DFT results

trigonal B₇AlN₄P₄ [P3m1, trigonal] was studied in r²SCAN (remark: doubtful: the result may have an error that comes from the set-up or the analysis), where its mean distance from the B site to its first shell of neighbours equals 1.793 Å.